Simulation summary

At the r2SCAN (our DFT code, on VASP's structure) level, B substituting for Si in plane 3 (site 1, 4 Si neighbors) at the a-Ti0.50Si0.50/Si interface, wide sample 1 shows an E_seg (bulk → site) of -0.91 eV and a change in electron Schottky barrier height of 0.156 eV.
According to r2SCAN (VASP, relaxed), P for Si in the film (site 12, with 4 Ti and 4 Si as neighbours) at a contact of amorphous Ti0.33Si0.67 on Si, sample 1 has an E_seg (bulk → site) of -0.66 eV, a change in electron Schottky barrier height of 0.031 eV and a ΔV (doped − undoped) of -0.495 Å3.
At the r2SCAN (VASP, relaxed, k points: 4) level, As for Si in the film (site 10, with 4 Ti and 4 Si as neighbours) at a contact of amorphous Ti0.50Si0.50 on Si, sample 6 shows an E_seg (bulk → site) of -0.43 eV, a change in electron Schottky barrier height of -0.01 eV and a ΔV (doped − undoped) of 2.31 Å3.
At the HSE06 + SOC level, the In_Si defect coordinated to 1 Ti and 4 Si at site 3 in plane 2 of Si/a-Ti0.62Si0.38 junction sample 2 shows an E_seg (bulk → site) of -1.01 eV and a change in electron Schottky barrier height of 0.219 eV.
According to HSE06 + SOC, Si-site C at the junction of amorphous Ti0.62(Si,Ge)0.38 with Si0.5Ge0.5 (sample no. 1, layer 3, site no. 1, local environment: 2 Ge, 2 Si) has an E_seg (bulk → site) of 0.05 eV and a change in electron Schottky barrier height of -0.045 eV.
According to r2SCAN (our DFT code, unrelaxed, k points: 4), sample 9 of the contact of amorphous Ti0.50Si0.50 on silicon with Si replaced by Ga at plane 4, site 4 (4 Si neighbours) has an E_seg (bulk → site) of -0.92 eV and a change in electron Schottky barrier height of 0.542 eV.
At the r2SCAN (VASP, relaxed) level, Ga for Ge in the film (site 13, with 8 Ti and 1 Si as neighbours) at a contact of amorphous Ti0.50(Si,Ge)0.50 on Si0.5Ge0.5, sample 3 shows an E_seg (bulk → site) of -0.12 eV, a change in electron Schottky barrier height of 0.000 eV and a ΔV (doped − undoped) of 0.391 Å3.
According to r2SCAN (VASP, relaxed), the Se-on-Ge defect in atomic layer 5 (site 3, next to 1 Ge and 3 Si atoms) of the Si0.5Ge0.5/amorphous Ti0.50(Si,Ge)0.50 junction, sample 4 has an E_seg (bulk → site) of -0.33 eV, a change in electron Schottky barrier height of -0.547 eV and a ΔV (doped − undoped) of 11.5 Å3.